WHfTe8 (100) (No. 89), 13.2 Å thick film
functional: RPBE
workfunction: 4.65 eV

MoNbS4 (No. 8), two-dimensional crystal, 2 layers thick
functional: GGA-PBE
workfunction: 6.03 eV

Ru2ThGe2 (100) (No. 139), 6.4 Å thick film
functional: GGA-PBEsol
workfunction: 4.20 eV

AlCuNi (010) (No. 44), 5.0 Å thick film
functional: AM05
workfunction: 4.16 eV

TaNi2 (I4/mmm), (110) surface, 4.5 Å film
functional: GGA-PBEsol
workfunction: 4.25 eV

NbVSe4 (100) (No. 65), 13.0 Å thick film
functional: GGA-PBEsol
workfunction: 4.87 eV

Li6AgZn (R-3m), (10-10) surface, 5.2 Å film
functional: r²SCAN
workfunction: 2.99 eV

C49 HfSi2 (001), 7.3 Å thick film
functional: GGA-PBE
workfunction: 4.28 eV
experiment: HfSi2 (Cmcm): work function = 4.51 eV (298 K)

PbGeSi6C6Sn2 (No. 6), two-dimensional crystal, 1-layer
functional: r²SCAN+SOC
remark: doubtful
workfunction: 3.87 eV

RuFe2Ni (P4/mmm), (110) surface, 6.3 Å film
functional: GGA-PBE
workfunction: 4.85 eV

Cu2As (100) (No. 129), 9.4 Å thick film
functional: GGA-PBEsol
workfunction: 4.87 eV

Si5CGe4 (11-20) (No. 160), 5.6 Å thick film
functional: GGA-PBEsol
workfunction: 4.71 eV